Compound, Symmetry, System, Functional, Remark, Result
H interstitial in an amorphous In-Ge mixed oxide (In:Ge = 5:1 by moles of metal), -, -, HISS, a learned potential made the glass; not checked against measurements; in r2SCAN it would probably ionise first at some sites, "standard deviation over sites of the lowest single-hop barrier (charge -1, H moves among the metals) 0.36 eV"
a 5-layer stack of InSe in AbbA BccB AbbA BccB CaaC stacking, -, "sites lettered from the bottom, anions in capitals", rev-vdW-DF2, not checked against measurements; sensitive to the choice of valence shells, spacing between the facing atomic planes of layers 1 and 2 (from the bottom) 3.009 Å; spacing between the facing atomic planes of layers 2 and 3 (from the bottom) 3.005 Å; spacing between the facing atomic planes of layers 3 and 4 (from the bottom) 3.006 Å; spacing between the facing atomic planes of layers 4 and 5 (from the bottom) 3.010 Å
monoclinic HfO2, P21/c, "interstitial Ag, charge +2, spin 1/2, about Ci symmetry, nucleus: Hf with 7 O at 2.03 to 2.25 Å and 1 Ag at 2.59 Å, 2.59 Å from the atom with the most spin, mean of 2 alike", DD-PBE0 on HSE06 geometries, -, net spin on the atom (in its Voronoi cell) -0.008 electrons
the aqueous cleavage of the Si-H bond of SiH2(SiH3)-H (a cluster model of silicon) by water (helped by NH3), -, "3 further explicit waters, etchant at 1 mol/L, associative path", ωB97M-V/SMD//B3LYP-D4, this method missed its lab check, "Gibbs energy barrier at 25 °C (largest rise from the reactants or any minimum reached first) 92.4 kJ/mol; log10 of the Eyring rate per bond in s⁻¹ (25 °C, 1 mol/L of etchant) -3.4; log10 of the second-order Eyring rate constant per bond in L mol⁻¹ s⁻¹ (25 °C, dilute limit) -3.4"
hexagonal GaN, -, "nearest-neighbor Fe_Ga–Li_i pair, charge +1, spin 5/2, about Cs symmetry, nucleus: Ga with 4 N at 1.94 to 1.95 Å, 3.19 Å from the atom with the most spin", HSE06, -, quadrupole coupling eQVzz/h of ⁶⁹Ga -1.34 MHz; field-gradient asymmetry η 0.26; net spin on the atom (in its Voronoi cell) 0.009 electrons; net s spin on the atom (in its PAW sphere) 0.001 electrons; net p spin on the atom (in its PAW sphere) 0.006 electrons; net d spin on the atom (in its PAW sphere) 0.003 electrons
Si(100)-(2×1):Br with one Br on each dimer atom, -, "etch step (*Si)2SiBr2 + Br(g) → (*Si)SiBr3 + *Si• (Br• breaking the Si-Si back bond; once the site has reacted with 1 Br2), 1.18 nm² cell", rev-vdW-DF2//r²SCAN+rVV10, r2SCAN+rVV10 missed its lab check on barriers; includes the strain of a crowded layer; its electronic state is in doubt; one ligand starts as a bridge to another atom; semilocal DFT tends to lower or remove radicals' barriers, activation barrier (from an intermediate) 0.50 eV; overall barrier (largest rise from any state to a later one) 0.50 eV
rutile SnO2, -, "nearest-neighbor F_O–In_Sn pair, charge +1, spin 1/2, about Cs symmetry, nucleus: Sn with 6 O at 2.00 to 2.17 Å, 2.17 Å from the atom with the most spin", DD-PBE0 on HSE06 geometries, -, net spin on the atom (in its Voronoi cell) -0.006 electrons
ZnF2(110), -, "reaction Zn(acnac)2* → Zn vacancy + Zn(acnac)2(g) (acnac = 4-iminopent-2-en-2-olate) at a top Zn atom (originally bonded to 5 F), 1.65 nm² cell", HSE06-D3(BJ)//r²SCAN+rVV10, not checked against measurements; a state may be metastable, desorption energy of the etch product 2.56 eV
"barium-doped HfO2 in the polar Pca2_1 phase, Ba on 6.25% of cation sites with compensating V_O on 3.12% of O sites", -, "clamped to the polar phase's (111) plane at +2% biaxial strain, in its own lowest orientation, one quasi-random Hf30Ba2O62 cell", HSE06 on r²SCAN+rVV10 geometries, not checked against measurements, calculated band gap (counting any defect levels) 5.54 eV
H-terminated Ge(100)-(2×1) (one H per dimer atom), -, "band of the antisymmetric Hf-N stretch of N bonded to two C and Hf (mixed with the N-C stretch of CH2 bonded to C and N; one mode per cell) at the reacting site after the step Ge-H* + Hf(NEtMe)4 → Ge-Hf(NEtMe)3* + HNEtMe, 1.3 nm² cell", rev-vdW-DF2, the product may have lower forms, harmonic wavenumber 503 cm-1
process e⁻ + Nb(C(CH3)3)F4(g) → NbF4⁺(g) + C(CH3)3(g) + 2 e⁻, -, -, PBE0-D3(BJ)//ωB97X-D3(BJ), not checked against measurements, thermochemical threshold energy at 0 K 10.07 eV
β-Si3N4(0001) with 6.0 NH2 and 6.0 NH per nm², -, "reaction N-Zr(NMe2)3* + N2H4 → N-Zr(NMe2)2(NHNH2)* + HNMe2 (co-reactant's ligand exchange; following N-H* + Zr(NMe2)4 → N-Zr(NMe2)3* + HNMe2; the grafted Zr is bonded to one NH and one NH2 of the surface), 1.50 nm² cell", r²SCAN+rVV10, not checked against measurements, "reaction energy (from the separated reactants to the separated products) -0.16 eV; reaction energy (from the separated reactants to the separated products, at the best site found) -0.37 eV; reaction energy (from the separated reactants to the adsorbed products, before desorption) -0.30 eV; desorption energy of the gaseous product 0.14 eV"
amorphous In-Ga-Zn oxide (In:Ga:Zn = 1:2:1), -, "Ga atom (bonded to 5 O at 1.88 to 2.01 Å), defect-free, quenched sample 5", r²SCAN, such values missed their lab check; a learned potential made the glass, quadrupole coupling C_Q of ⁷¹Ga 20.0 MHz; field-gradient asymmetry η 0.04
Mo, Im-3m, "randomly distributed substitutional Br on Mo sites, 3.0 per 100 lattice sites", GGA-PBEsol, -, shortest distance from Br to the nearest Br 3.00 Å; shortest distance from Br to the nearest Mo 2.54 Å; shortest distance from Mo to the nearest Mo 2.62 Å
adsorbed cyclo[C(CH2CH3)CH2CH2CH2CH] on the Al-terminated Ni2Al3(10-11) surface, -, -, detailed balance with unit sticking on rev-vdW-DF2, this method missed its lab check on binding energies, log10 of the desorption rate constant in s⁻¹ (200 °C) 1.5; log10 of the desorption rate constant in s⁻¹ (300 °C) 4.4; log10 of the desorption rate constant in s⁻¹ (400 °C) 6.4
Ru, P63/mmc, "cleavage through a sheet of Ta on Ru sites in the (0001) plane, 7.9 Ta per nm² or 1 per 2 primitive cells of the plane, neutral cell, cut between atomic planes 2.13 Å apart", RPBE on rescaled r²SCAN geometries, not checked against measurements, "change in the rigid work of separation per Ta atom (from the pure crystal's) -0.04 eV; peak traction (in rigid separation, estimated at r2SCAN's peak opening) 33.6 GPa; relative change in the peak traction (from the pure crystal's, estimated at r2SCAN's peak opening) -3.7 %"
the reaction Ir(MeCp)(chd)* + O* → Ir(cyclo[CH2CHCHCHCHCH])(MeCp)* + OH* on Ir(100), -, "chd: 1,3-cyclohexadiene", harmonic transition-state theory on optB88-vdW//rev-vdW-DF2, "the same calculation in rev-vdW-DF2 missed its lab check on barriers; an adsorbate's ring lies on the surface, and has nearly left its metal; DFT didn't follow the whole path", "log10 of the forward rate constant in s⁻¹ (200 °C, per site at unit coverages) 6.4; log10 of the forward rate constant in s⁻¹ (300 °C, per site at unit coverages) 7.4; log10 of the forward rate constant in s⁻¹ (400 °C, per site at unit coverages) 8.2"
(2×1)-reconstructed Si0.5Ge0.5(100) surface with each dimer atom terminated by one hydrogen atom, -, "etch step (*Ge)(*Si)GeF2 + HF(g) → (*Si)GeF3 + *GeH (HF breaking the Ge-Ge back bond; once the site has reacted with 1 HF), at the Ge that starts bonded to F at 1.75, F at 1.77, Si at 2.39 and Ge at 2.43 Å, whose 2.43 Å bond breaks, 1.22 nm² cell", HSE06-D3(BJ)//r²SCAN+rVV10 with a ωB97M-V cluster correction, not checked against measurements; one random arrangement of the alloy, adsorption energy before reaction (negative if bound) -0.41 eV; reaction energy (from the separated reactants to the product) -0.02 eV
the aqueous cleavage of the Si-C bond of Si(CH3)(OH)2-CH3 (a cluster model of a low-k organosilicate) by HF2⁻, -, "3 further explicit waters, etchant at 1 mol/L, associative path", DLPNO-CCSD(T)/CBS//B3LYP-D4 plus ωB97M-V/SMD solvation, this method missed its lab check; the change with temperature is unreliable, "log10 of the Eyring rate per bond in s⁻¹ (80 °C, 1 mol/L of etchant) -11.8"
α-quartz SiO2, P3221, "Ge on Si's site next to Sn on Si's site, net spin 1 μB at charge -1 and 0 μB at charge -2", HISS, the same atoms are lower as another defect, mass-weighted displacement ΔQ between the charge states (-1/-2) 3.89 amu^½ Å; largest displacement of an atom between the charge states (-1/-2) 0.33 Å
Ba-substituted anatase TiO2 with 1 Ba on the Ti sublattice and 1 vacancy on the O sublattice per 16 f.u., -, "lowest arrangement found, stress-free, space group P1, the ideal anatase cell's axes a ≤ b", r²SCAN+rVV10, "this method missed its lab check; the anatase cell is partly reconstructed; functionals disagree on whether it's polar; the cell is polar, so this may be a frozen ferroelectric's response", soft-mode share of the ionic permittivity along b 0.33
adsorbed SiH3CH3 on the Ni-terminated δ-phase Ni2Si(100) slab (lattice parameters b < a < c) with a preadsorbed CH3 coverage of 7.6 nm⁻², -, 1.05 nm² cell, optB88-vdW//rev-vdW-DF2, "a rough estimate, and no saddle", "energy to press the molecule through the layer, relative to the gas 0.86 eV"
amorphous indium-gallium oxide (1:5 In:Ga), -, "Ga atom (bonded to 4 O at 1.83 to 1.88 Å) (the higher in coupling of 2 such), defect-free, quenched sample 5", HSE06 on r²SCAN geometries, such values missed their lab check; a learned potential made the glass, quadrupole coupling C_Q of ⁷¹Ga -11.4 MHz
one Ta atom on free-standing monolayer 1H-MoTe2 with O in place of one Te of the upper face, -, -, rev-vdW-DF2 on r²SCAN+rVV10 geometries, not checked against measurements; the top is a crossing of two electronic states; the path crosses beside the opening, barrier to pass through the sheet from its deepest site 4.54 eV
amorphous SiOCN with 11% H (modelled as Si40O40N18C10H14), -, "reaction Si-C + HBr → Si-Br + H-C of one molecule with one Si-C bond, at one 1.88 Å bond picked as typical, with the attacked Si bonded to 2 O, 1 N and 1 C, and the leaving C to 2 H and 2 Si at angles of 106°, 106° and 129° to the bond", r²SCAN+rVV10, not checked against measurements; the glass is a bond-switching model, energy of the molecule beside the bond before it reacts (relative to the free gas and the empty glass) -0.55 eV
luzonite Ga0.75Al0.25As, -, "point defect Mg_Al, an ordered alloy", r²SCAN with HSE06 band edges, this method missed its lab check, highest stable charge 0.00 e; lowest stable charge -1 e
"(Sr, Si)-codoped w-GaN with Sr on 25% and Si on 25% of cation sites", -, "stress-free, one quasi-random Ga24Sr12Si12N48 cell", HSE06, not checked against measurements; functionals disagree widely, electromechanical coupling kt² 0.0 %
proton-transfer transition state of the gas-phase ligand exchange Ga(CH3)3 + (CH3)2NNH2 → Ga(CH3N(CH3)NH)(CH3)2 + CH4, -, singlet path, ωB97X-D3(BJ), -, H-C distance (forming bond) 1.42 Å; H-C Mayer bond order (forming bond) 0.49
the gas-phase abstraction Ta(CH3)3Cl2 + CH3 → Ta(CH3)3Cl + CH3Cl, -, -, ωB97X-D3(BJ), -, Ta-Cl distance (reacting bond in the first reactant) 2.33 Å; Ta-Cl Mayer bond order (reacting bond in the first reactant) 1.11; Hirshfeld charge on the Ta in the first reactant 0.68 e
monoclinic ZrO2, P21/c, "nearest-neighbor Nb_Zr–V_O pair, charge 0, spin 1/2, on the O site with 4 Zr at a mean 2.21 Å, about C1 symmetry, nucleus: O with 1 Nb at 2.04 Å and 2 Zr at 2.07 to 2.14 Å, 2.04 Å from the atom with the most spin", HSE06, -, isotropic ¹⁷O hyperfine coupling a 1.91 MHz; axial ¹⁷O hyperfine coupling b (A∥ = a + 2b) -4.82 MHz; net spin on the atom (in its Voronoi cell) 0.046 electrons; net p spin on the atom (in its PAW sphere) 0.011 electrons
Si-terminated IrSi(011) with one Ir atom 0.6 Å below the surface replaced by Rh, -, axes b < a < c, r²SCAN+rVV10 on rescaled rev-vdW-DF2 geometries, the same calculation in rev-vdW-DF2 missed its lab check on pure metals, "substitution energy (Rh taken from solid Rh, Ir returned to solid Ir) -0.31 eV; segregation energy (from the like site 3.5 Å deep, negative if this site is favored) 0.01 eV"
the aqueous oxidation of the Ge-Ge bond of Ge(OGeH3)2(GeH3)-GeH3 (a cluster model of germanium under its native oxide) by HO2⁻, -, "3 further explicit waters, etchant at 1 mol/L, multistep oxidation", ωB97M-V/SMD//B3LYP-D4, this method missed its lab check; the vibrations don't confirm a saddle, "Gibbs energy of the first transition state relative to the separated reactants (Ge-O forms, 25 °C) 30.1 kJ/mol"